Compound; Space group; Functional; Result
C₁₅H₁₇F₂NO₂; P2₁, #4; r²SCAN+rVV10; "m_h* along b 3.5 m_0; effective mass of holes at an angle of 2° to [101̄] 30 m_0"
MnFeSiO4; Pnma; r²SCAN+U; m_h* along b 5.7 m_0
Cs₂Tb₂HfTe₆; C2/m, #12; r²SCAN+rVV10; "m_h* along b 0.31 m_0; effective mass of holes in the a direction 0.32 m_0; effective mass of holes along c* 10 m_0"
KScSnBr₆; P3̄1c, #163; r²SCAN+rVV10; "in-plane (ab) hole effective mass 7.6 m_0; effective hole mass along the crystallographic c axis 11 m_0"
Na2S5; Pba2; DFT (r2SCAN); "effective mass of holes in the a direction 1.6 m_0; effective hole mass along the crystallographic c axis 2.1 m_0; m_h* along b 4.6 m_0"
ZnInAlS₄; I4̄, #82; DFT (r2SCAN); "in-plane (ab) hole effective mass 2.2 m_0; effective hole mass along the crystallographic c axis 1.6 m_0"
LiBaMoN₃; Cmcm, #63; DFT (r2SCAN); "effective hole mass along the crystallographic c axis 0.36 m_0; effective mass of holes in the a direction 1.9 m_0; m_h* along b 2.8 m_0"
Ba5Se4S; Immm; r²SCAN+rVV10; "m_h* along b 0.64 m_0; effective hole mass along the crystallographic c axis 1.0 m_0; effective mass of holes in the a direction 1.1 m_0"